When PbGe3Se2Te2 [#8] is calculated with HSE06, the electron effective mass is 0.21 m0.

When Ca2SbBr [#166] is calculated with r2SCAN (remark: doubtful), the electron effective mass is 0.34 m0.

When ordered Sr0.25Ca0.75Se2 [#3] is calculated with SCAN (remark: doubtful), the electron effective mass is 0.18 m0.

When ordered CuIn0.5Al0.5O2 [#10] is calculated with HLE17, the electron effective mass is 0.50 m0.

We ran rSCAN on CsTaAs2 [#122] (remark: doubtful: the gap is so narrow that the bands may be inverted) and found that its electron effective mass is 0.34 m0.

We ran rVV10 on La4Se3OAt4 [Cm] (remark: doubtful) and found that its electron effective mass is 1.98 m0.

When LuSbO4 [#88] is calculated with AM05, the electron effective mass is 0.34 m0.

When RhPTe [#198] is calculated with MGGAC, the electron effective mass is 1.57 m0.

When Li2MgZrSe4 [#10] is calculated with HSE06, the electron effective mass is 0.43 m0.

We ran PBEsol on Be3ZnS3Te [#160] and found that its electron effective mass is 0.35 m0.

When RbBeP [#187] is calculated with PBEsol, the electron effective mass is 0.30 m0.

We ran r2SCAN on HgBe4S5 [I-4m2] and found that its electron effective mass is 0.52 m0.

When Be2CdZn2Se5 [#160] is calculated with r2SCAN+SOC, the electron effective mass is 0.16 m0.

We ran r2SCAN on Ba3S2Se [#164] and found that its electron effective mass is 0.44 m0.

We ran LDA on Mg2CdTeSe2 [#9] and found that its electron effective mass is 0.15 m0.

When KAgCdS2 [#13] is calculated with mTASK, the electron effective mass is 0.72 m0.

We ran HSE06 on ordered In0.2Ga0.8Sb0.6P0.4 [#44] and found that its electron effective mass is 0.06 m0.

When SrAlGaB2O7 [#146] is calculated with r2SCAN, the electron effective mass is 0.55 m0.

We ran vdW-DF3-opt2 on La3ScS6 [P3m1] (remark: doubtful) and found that its electron effective mass is 0.93 m0.

When Pb3CdSn2S6 [#12] is calculated with PBEsol (remark: doubtful: the gap is so narrow that the bands may be inverted), the electron effective mass is 0.16 m0.

When MgGa2Se2Te2 [C2] is calculated with LDA, the electron effective mass is 0.15 m0.

When MgPbP2 [#122] is calculated with PBEsol, the electron effective mass is 0.06 m0.

We ran r2SCAN on K5CuSbAs [#160] and found that its electron effective mass is 0.23 m0.

When Mg2PbSe4 [#121] is calculated with MS-PBEl, the electron effective mass is 0.77 m0.